Relaxed structures from a DFT study of an ordered alloy with Nb on 1 of 16 W sites in W (Im-3m); neutral W15Nb cell of symmetry Pm-3m, in tension along [100]

They can include metastable forms, forms that only their symmetry keeps from distorting, and reference structures, such as a clean host or a free molecule. Many lattices were held, and may come from another functional.

The crystal with its guest (W15Nb), relaxed in r2SCAN with the lattice free:
{"group": "Pm-3m", "cell": {"a": 6.348}, "sites": [["Nb", "1a", 0, 0, 0], ["W", "1b", 0.5, 0.5, 0.5], ["W", "3c", 0, 0.5, 0.5], ["W", "3d", 0, 0, 0.5], ["W", "8g", 0.251, 0.251, 0.251]]}

The crystal with its guest (W15Nb), relaxed in r2SCAN with its tensile strain held at 1% and its other strains free:
{"group": "P4/mmm", "cell": {"a": 6.332, "c": 6.412}, "sites": [["Nb", "1a", 0, 0, 0], ["W", "1b", 0, 0, 0.5], ["W", "1c", 0.5, 0.5, 0], ["W", "1d", 0.5, 0.5, 0.5], ["W", "2e", 0, 0.5, 0.5], ["W", "2f", 0, 0.5, 0], ["W", "8r", 0.251, 0.251, 0.2511]]}

The crystal with its guest (W15Nb), relaxed in r2SCAN with its tensile strain held at 2.5% and its other strains free:
{"group": "P4/mmm", "cell": {"a": 6.307, "c": 6.507}, "sites": [["Nb", "1a", 0, 0, 0], ["W", "1b", 0, 0, 0.5], ["W", "1c", 0.5, 0.5, 0], ["W", "1d", 0.5, 0.5, 0.5], ["W", "2e", 0, 0.5, 0.5], ["W", "2f", 0, 0.5, 0], ["W", "8r", 0.251, 0.251, 0.2512]]}

The crystal with its guest (W15Nb), relaxed in r2SCAN with its tensile strain held at 5% and its other strains free:
{"group": "P4/mmm", "cell": {"a": 6.265, "c": 6.665}, "sites": [["Nb", "1a", 0, 0, 0], ["W", "1b", 0, 0, 0.5], ["W", "1c", 0.5, 0.5, 0], ["W", "1d", 0.5, 0.5, 0.5], ["W", "2e", 0, 0.5, 0.5], ["W", "2f", 0, 0.5, 0], ["W", "8r", 0.2509, 0.2509, 0.2515]]}

The crystal with its guest (W15Nb), relaxed in r2SCAN with its tensile strain held at 7.5% and its other strains free:
{"group": "P4/mmm", "cell": {"a": 6.221, "c": 6.824}, "sites": [["Nb", "1a", 0, 0, 0], ["W", "1b", 0, 0, 0.5], ["W", "1c", 0.5, 0.5, 0], ["W", "1d", 0.5, 0.5, 0.5], ["W", "2e", 0, 0.5, 0.5], ["W", "2f", 0, 0.5, 0], ["W", "8r", 0.2509, 0.2509, 0.2518]]}

The crystal with its guest (W15Nb), relaxed in r2SCAN with its tensile strain held at 10% and its other strains free:
{"group": "P4/mmm", "cell": {"a": 6.178, "c": 6.983}, "sites": [["Nb", "1a", 0, 0, 0], ["W", "1b", 0, 0, 0.5], ["W", "1c", 0.5, 0.5, 0], ["W", "1d", 0.5, 0.5, 0.5], ["W", "2e", 0, 0.5, 0.5], ["W", "2f", 0, 0.5, 0], ["W", "8r", 0.251, 0.251, 0.2524]]}

The crystal with its guest (W15Nb), relaxed in r2SCAN with its tensile strain held at 12.5% and its other strains free:
{"group": "P4/mmm", "cell": {"a": 6.129, "c": 7.142}, "sites": [["Nb", "1a", 0, 0, 0], ["W", "1b", 0, 0, 0.5], ["W", "1c", 0.5, 0.5, 0], ["W", "1d", 0.5, 0.5, 0.5], ["W", "2e", 0, 0.5, 0.5], ["W", "2f", 0, 0.5, 0], ["W", "8r", 0.251, 0.251, 0.2532]]}

The crystal with its guest (W15Nb), relaxed in r2SCAN with its tensile strain held at 15% and its other strains free:
{"group": "P4/mmm", "cell": {"a": 6.075, "c": 7.3}, "sites": [["Nb", "1a", 0, 0, 0], ["W", "1b", 0, 0, 0.5], ["W", "1c", 0.5, 0.5, 0], ["W", "1d", 0.5, 0.5, 0.5], ["W", "2e", 0, 0.5, 0.5], ["W", "2f", 0, 0.5, 0], ["W", "8r", 0.251, 0.251, 0.2548]]}

The crystal with its guest (W15Nb), relaxed in r2SCAN with its tensile strain held at 20% and its other strains free:
{"group": "P4/mmm", "cell": {"a": 5.965, "c": 7.618}, "sites": [["Nb", "1a", 0, 0, 0], ["W", "1b", 0, 0, 0.5], ["W", "1c", 0.5, 0.5, 0], ["W", "1d", 0.5, 0.5, 0.5], ["W", "2e", 0, 0.5, 0.5], ["W", "2f", 0, 0.5, 0], ["W", "8r", 0.2512, 0.2512, 0.2602]]}

The crystal with its guest (W15Nb), relaxed in r2SCAN with its tensile strain held at 18.75% and its other strains free:
{"group": "P4/mmm", "cell": {"a": 5.994, "c": 7.538}, "sites": [["Nb", "1a", 0, 0, 0], ["W", "1b", 0, 0, 0.5], ["W", "1c", 0.5, 0.5, 0], ["W", "1d", 0.5, 0.5, 0.5], ["W", "2e", 0, 0.5, 0.5], ["W", "2f", 0, 0.5, 0], ["W", "8r", 0.2511, 0.2511, 0.2586]]}

The crystal with its guest (W15Nb), relaxed in r2SCAN with its tensile strain held at 17.5% and its other strains free:
{"group": "P4/mmm", "cell": {"a": 6.022, "c": 7.459}, "sites": [["Nb", "1a", 0, 0, 0], ["W", "1b", 0, 0, 0.5], ["W", "1c", 0.5, 0.5, 0], ["W", "1d", 0.5, 0.5, 0.5], ["W", "2e", 0, 0.5, 0.5], ["W", "2f", 0, 0.5, 0], ["W", "8r", 0.2511, 0.2511, 0.2572]]}

The crystal with its guest (W15Nb), relaxed in PBEsol with the lattice free:
{"group": "Pm-3m", "cell": {"a": 6.319}, "sites": [["Nb", "1a", 0, 0, 0], ["W", "1b", 0.5, 0.5, 0.5], ["W", "3c", 0, 0.5, 0.5], ["W", "3d", 0, 0, 0.5], ["W", "8g", 0.2508, 0.2508, 0.2508]]}

The crystal with its guest (W15Nb), relaxed in PBEsol with its tensile strain held at 1% and its other strains free:
{"group": "P4/mmm", "cell": {"a": 6.302, "c": 6.382}, "sites": [["Nb", "1a", 0, 0, 0], ["W", "1b", 0, 0, 0.5], ["W", "1c", 0.5, 0.5, 0], ["W", "1d", 0.5, 0.5, 0.5], ["W", "2e", 0, 0.5, 0.5], ["W", "2f", 0, 0.5, 0], ["W", "8r", 0.2508, 0.2508, 0.2509]]}

The crystal with its guest (W15Nb), relaxed in PBEsol with its tensile strain held at 2.5% and its other strains free:
{"group": "P4/mmm", "cell": {"a": 6.277, "c": 6.477}, "sites": [["Nb", "1a", 0, 0, 0], ["W", "1b", 0, 0, 0.5], ["W", "1c", 0.5, 0.5, 0], ["W", "1d", 0.5, 0.5, 0.5], ["W", "2e", 0, 0.5, 0.5], ["W", "2f", 0, 0.5, 0], ["W", "8r", 0.2508, 0.2508, 0.251]]}

The crystal with its guest (W15Nb), relaxed in PBEsol with its tensile strain held at 5% and its other strains free:
{"group": "P4/mmm", "cell": {"a": 6.235, "c": 6.635}, "sites": [["Nb", "1a", 0, 0, 0], ["W", "1b", 0, 0, 0.5], ["W", "1c", 0.5, 0.5, 0], ["W", "1d", 0.5, 0.5, 0.5], ["W", "2e", 0, 0.5, 0.5], ["W", "2f", 0, 0.5, 0], ["W", "8r", 0.2508, 0.2508, 0.2513]]}

The crystal with its guest (W15Nb), relaxed in PBEsol with its tensile strain held at 7.5% and its other strains free:
{"group": "P4/mmm", "cell": {"a": 6.192, "c": 6.793}, "sites": [["Nb", "1a", 0, 0, 0], ["W", "1b", 0, 0, 0.5], ["W", "1c", 0.5, 0.5, 0], ["W", "1d", 0.5, 0.5, 0.5], ["W", "2e", 0, 0.5, 0.5], ["W", "2f", 0, 0.5, 0], ["W", "8r", 0.2508, 0.2508, 0.2517]]}

The crystal with its guest (W15Nb), relaxed in PBEsol with its tensile strain held at 10% and its other strains free:
{"group": "P4/mmm", "cell": {"a": 6.146, "c": 6.951}, "sites": [["Nb", "1a", 0, 0, 0], ["W", "1b", 0, 0, 0.5], ["W", "1c", 0.5, 0.5, 0], ["W", "1d", 0.5, 0.5, 0.5], ["W", "2e", 0, 0.5, 0.5], ["W", "2f", 0, 0.5, 0], ["W", "8r", 0.2508, 0.2508, 0.2522]]}

The crystal with its guest (W15Nb), relaxed in PBEsol with its tensile strain held at 12.5% and its other strains free:
{"group": "P4/mmm", "cell": {"a": 6.092, "c": 7.109}, "sites": [["Nb", "1a", 0, 0, 0], ["W", "1b", 0, 0, 0.5], ["W", "1c", 0.5, 0.5, 0], ["W", "1d", 0.5, 0.5, 0.5], ["W", "2e", 0, 0.5, 0.5], ["W", "2f", 0, 0.5, 0], ["W", "8r", 0.2508, 0.2508, 0.2531]]}

The crystal with its guest (W15Nb), relaxed in PBEsol with its tensile strain held at 17.5% and its other strains free:
{"group": "P4/mmm", "cell": {"a": 5.985, "c": 7.425}, "sites": [["Nb", "1a", 0, 0, 0], ["W", "1b", 0, 0, 0.5], ["W", "1c", 0.5, 0.5, 0], ["W", "1d", 0.5, 0.5, 0.5], ["W", "2e", 0, 0.5, 0.5], ["W", "2f", 0, 0.5, 0], ["W", "8r", 0.251, 0.251, 0.2576]]}

The crystal with its guest (W15Nb), relaxed in PBEsol with its tensile strain held at 20% and its other strains free:
{"group": "P4/mmm", "cell": {"a": 5.917, "c": 7.583}, "sites": [["Nb", "1a", 0, 0, 0], ["W", "1b", 0, 0, 0.5], ["W", "1c", 0.5, 0.5, 0], ["W", "1d", 0.5, 0.5, 0.5], ["W", "2e", 0, 0.5, 0.5], ["W", "2f", 0, 0.5, 0], ["W", "8r", 0.2512, 0.2512, 0.2577]]}

The crystal with its guest (W15Nb), relaxed in PBEsol with its tensile strain held at 15% and its other strains free:
{"group": "P4/mmm", "cell": {"a": 6.038, "c": 7.267}, "sites": [["Nb", "1a", 0, 0, 0], ["W", "1b", 0, 0, 0.5], ["W", "1c", 0.5, 0.5, 0], ["W", "1d", 0.5, 0.5, 0.5], ["W", "2e", 0, 0.5, 0.5], ["W", "2f", 0, 0.5, 0], ["W", "8r", 0.2509, 0.2509, 0.2553]]}

The crystal with its guest (W15Nb), relaxed in RPBE with the lattice free:
{"group": "Pm-3m", "cell": {"a": 6.405}, "sites": [["Nb", "1a", 0, 0, 0], ["W", "1b", 0.5, 0.5, 0.5], ["W", "3c", 0, 0.5, 0.5], ["W", "3d", 0, 0, 0.5], ["W", "8g", 0.2509, 0.2509, 0.2509]]}

The crystal with its guest (W15Nb), relaxed in RPBE with its tensile strain held at 1% and its other strains free:
{"group": "P4/mmm", "cell": {"a": 6.388, "c": 6.469}, "sites": [["Nb", "1a", 0, 0, 0], ["W", "1b", 0, 0, 0.5], ["W", "1c", 0.5, 0.5, 0], ["W", "1d", 0.5, 0.5, 0.5], ["W", "2e", 0, 0.5, 0.5], ["W", "2f", 0, 0.5, 0], ["W", "8r", 0.2509, 0.2509, 0.251]]}

The crystal with its guest (W15Nb), relaxed in RPBE with its tensile strain held at 2.5% and its other strains free:
{"group": "P4/mmm", "cell": {"a": 6.362, "c": 6.565}, "sites": [["Nb", "1a", 0, 0, 0], ["W", "1b", 0, 0, 0.5], ["W", "1c", 0.5, 0.5, 0], ["W", "1d", 0.5, 0.5, 0.5], ["W", "2e", 0, 0.5, 0.5], ["W", "2f", 0, 0.5, 0], ["W", "8r", 0.2509, 0.2509, 0.2511]]}

The crystal with its guest (W15Nb), relaxed in RPBE with its tensile strain held at 5% and its other strains free:
{"group": "P4/mmm", "cell": {"a": 6.319, "c": 6.725}, "sites": [["Nb", "1a", 0, 0, 0], ["W", "1b", 0, 0, 0.5], ["W", "1c", 0.5, 0.5, 0], ["W", "1d", 0.5, 0.5, 0.5], ["W", "2e", 0, 0.5, 0.5], ["W", "2f", 0, 0.5, 0], ["W", "8r", 0.2508, 0.2508, 0.2514]]}

The crystal with its guest (W15Nb), relaxed in RPBE with its tensile strain held at 7.5% and its other strains free:
{"group": "P4/mmm", "cell": {"a": 6.277, "c": 6.885}, "sites": [["Nb", "1a", 0, 0, 0], ["W", "1b", 0, 0, 0.5], ["W", "1c", 0.5, 0.5, 0], ["W", "1d", 0.5, 0.5, 0.5], ["W", "2e", 0, 0.5, 0.5], ["W", "2f", 0, 0.5, 0], ["W", "8r", 0.2509, 0.2509, 0.2517]]}

The crystal with its guest (W15Nb), relaxed in RPBE with its tensile strain held at 10% and its other strains free:
{"group": "P4/mmm", "cell": {"a": 6.23, "c": 7.045}, "sites": [["Nb", "1a", 0, 0, 0], ["W", "1b", 0, 0, 0.5], ["W", "1c", 0.5, 0.5, 0], ["W", "1d", 0.5, 0.5, 0.5], ["W", "2e", 0, 0.5, 0.5], ["W", "2f", 0, 0.5, 0], ["W", "8r", 0.2509, 0.2509, 0.2523]]}

The crystal with its guest (W15Nb), relaxed in RPBE with its tensile strain held at 12.5% and its other strains free:
{"group": "P4/mmm", "cell": {"a": 6.177, "c": 7.205}, "sites": [["Nb", "1a", 0, 0, 0], ["W", "1b", 0, 0, 0.5], ["W", "1c", 0.5, 0.5, 0], ["W", "1d", 0.5, 0.5, 0.5], ["W", "2e", 0, 0.5, 0.5], ["W", "2f", 0, 0.5, 0], ["W", "8r", 0.2509, 0.2509, 0.2532]]}

The crystal with its guest (W15Nb), relaxed in RPBE with its tensile strain held at 17.5% and its other strains free:
{"group": "P4/mmm", "cell": {"a": 6.067, "c": 7.526}, "sites": [["Nb", "1a", 0, 0, 0], ["W", "1b", 0, 0, 0.5], ["W", "1c", 0.5, 0.5, 0], ["W", "1d", 0.5, 0.5, 0.5], ["W", "2e", 0, 0.5, 0.5], ["W", "2f", 0, 0.5, 0], ["W", "8r", 0.251, 0.251, 0.2574]]}

The crystal with its guest (W15Nb), relaxed in RPBE with its tensile strain held at 20% and its other strains free:
{"group": "P4/mmm", "cell": {"a": 6.004, "c": 7.686}, "sites": [["Nb", "1a", 0, 0, 0], ["W", "1b", 0, 0, 0.5], ["W", "1c", 0.5, 0.5, 0], ["W", "1d", 0.5, 0.5, 0.5], ["W", "2e", 0, 0.5, 0.5], ["W", "2f", 0, 0.5, 0], ["W", "8r", 0.2512, 0.2512, 0.2585]]}

The crystal with its guest (W15Nb), relaxed in RPBE with its tensile strain held at 15% and its other strains free:
{"group": "P4/mmm", "cell": {"a": 6.123, "c": 7.366}, "sites": [["Nb", "1a", 0, 0, 0], ["W", "1b", 0, 0, 0.5], ["W", "1c", 0.5, 0.5, 0], ["W", "1d", 0.5, 0.5, 0.5], ["W", "2e", 0, 0.5, 0.5], ["W", "2f", 0, 0.5, 0], ["W", "8r", 0.2509, 0.2509, 0.2554]]}
